First-principles data

According to PBEsol, Cd2SSe in R3m has a min. optical phonon freq. at Γ (imag. as negative) of 37.37 cm-1.
According to PBEsol, cubic CsF3Pb in Pm-3m, No. 221 (+1% uniaxial strain along [001], other dimensions held) has a min. optical phonon freq. at Γ (imag. as negative) of -77.26 cm-1.
According to PET-MAD-S 1.6+D3(BJ) (machine-learned potential), InAl2Bi3 in I-4m2 has a min. optical phonon freq. at Γ (imag. as negative) of 38.13 cm-1.
According to PBEsol, AlB2-type NbB2 in P6/mmm (+2% uniaxial strain along [0001]) has a min. optical phonon freq. at Γ (imag. as negative) of 419.8 cm-1.
At the r2SCAN+rVV10 level, Al2NP in R3m, No. 160 shows a min. optical phonon freq. at Γ (imag. as negative) of 157.8 cm-1.
According to optB88-vdW, tetragonal BaTiO3 in P4mm (at 4 GPa) has a min. optical phonon freq. at Γ (imag. as negative) of -135.6 cm-1.
At the PBEsol level, Br3CuNa2 in P-3m1, No. 164 shows a min. optical phonon freq. at Γ (imag. as negative) of 34.74 cm-1, a mean clamped-ion dielectric constant of 3.993 and an isotropically averaged refractive index n(λ → ∞) of 1.998.
According to r2SCAN, skutterudite FeSb3 has a min. optical phonon freq. at Γ (imag. as negative) of 73.34 cm-1.
According to PBEsol, LT-GePtTi (+0.5% biaxial strain in the (111) plane) has a min. optical phonon freq. at Γ (imag. as negative) of 195.3 cm-1.
According to r2SCAN, CuH3K in I4/mcm, No. 140 (-1.2% uniaxial strain along [110]) (remark: doubtful: the cells may differ in a second way, such as a distortion that only some of them made, so their differences needn't come from the stated change) has a min. optical phonon freq. at Γ (imag. as negative) of 83.19 cm-1.
According to rev-vdW-DF2, N2SiZr in P4/mmm, No. 123 has a min. optical phonon freq. at Γ (imag. as negative) of -358.3 cm-1.
According to rSCAN, 2H-SiC in P63mc has a min. optical phonon freq. at Γ (imag. as negative) of 271.6 cm-1.
According to SevenNet-l3i5+D3(BJ) (machine-learned potential), Cl3Cs2I3Pb in R3m, No. 160 has a min. optical phonon freq. at Γ (imag. as negative) of 12.42 cm-1.
At the MACE-MPA-0 (machine-learned potential) level, AuNi3 in Pm-3m, No. 221 shows a min. optical phonon freq. at Γ (imag. as negative) of 121.8 cm-1.
At the PBE level, ordered Cd0.25Zn0.75S in P3m1, No. 156 shows a min. optical phonon freq. at Γ (imag. as negative) of 42.70 cm-1 and a mean clamped-ion dielectric constant of 5.973.
According to PBEsol, LiAgCl2 in R-3m (+1.6% uniaxial strain along [1-100]) has a min. optical phonon freq. at Γ (imag. as negative) of 79.09 cm-1.
At the AM05 level, fluorite-type NiSi2 shows a min. optical phonon freq. at Γ (imag. as negative) of 318.7 cm-1.
According to SevenNet-0 (machine-learned potential), N8Si5Zr in Pm, No. 6 has a min. optical phonon freq. at Γ (imag. as negative) of 57.65 cm-1.
At the rigid-ion Morse (force field) level, CoO2Zn in P3m1, No. 156 (remark: not the ground state) shows a min. optical phonon freq. at Γ (imag. as negative) of 111.3 cm-1.
According to PBE, a two-dimensional crystal of MoS2 (on the lattice of MoSe2) has a min. optical phonon freq. at Γ (imag. as negative) of 261.1 cm-1.
According to PBEsol, Ga2PSb in P-4m2 (+2% biaxial strain in the (001) plane) has a min. optical phonon freq. at Γ (imag. as negative) of 69.25 cm-1.
According to SevenNet-0 (machine-learned potential), KLaO4Ru in I4mm, No. 107 has a min. optical phonon freq. at Γ (imag. as negative) of 49.68 cm-1.
According to PBEsol, ordered InP0.5Sb0.5 in R3m, No. 160 (at 8 GPa) has a min. optical phonon freq. at Γ (imag. as negative) of 15.33 cm-1.
At the PET-OMat-S (machine-learned potential) level, Li2GaPTe in P4/mmm shows a min. optical phonon freq. at Γ (imag. as negative) of 58.60 cm-1.